Li₂SeO₄ [R3̄] by r²SCAN -> shear modulus 21 GPa, Young's modulus 55 GPa
Pt₃Au₂ [R3̄m] by r²SCAN -> shear modulus 42 GPa, Young's modulus 120 GPa
Ru₈Os [I4/mmm] by r²SCAN -> shear modulus 204 GPa, Young's modulus 510 GPa
Pr₂Dy₃Si₄ [P2₁/c] by r²SCAN -> shear modulus 46 GPa, Young's modulus 116 GPa
CuCd₂GaSe₄ [I4̄2m] by r²SCAN -> shear modulus 21 GPa, Young's modulus 56 GPa
HgCd₂ [I4/mmm] by GGA-PBEsol -> shear modulus 13 GPa, Young's modulus 35 GPa
Mg2HgZn2Se5 [C2] by r2SCAN+rVV10 -> shear modulus 20 GPa, Young's modulus 54 GPa
ZnAlPSe [R3m] by r2SCAN+rVV10 -> shear modulus 41 GPa, Young's modulus 104 GPa
HfCuSn [P6₃mc] by r²SCAN -> shear modulus 66 GPa, Young's modulus 167 GPa
BaNd₂Mn₂O₇ [I4/mmm] by r²SCAN -> shear modulus 81 GPa, Young's modulus 208 GPa
GdVO4 [I41/amd] by r2SCAN+U -> shear modulus 49 GPa, Young's modulus 130 GPa
Sc₃CuGa₂ [P3̄m1] by r²SCAN -> shear modulus 44 GPa, Young's modulus 113 GPa
ZrGeSb [P4/nmm] by r2SCAN+D4 -> shear modulus 82 GPa, Young's modulus 195 GPa
TlBS₃ [P2₁/c] by r²SCAN -> shear modulus 11 GPa, Young's modulus 29 GPa
Ta₂Fe₃Ga [P6₃/mmc] by r²SCAN -> shear modulus 106 GPa, Young's modulus 268 GPa
K₂GeSi₆O₁₅ [Cc] by r²SCAN -> shear modulus 42 GPa, Young's modulus 99 GPa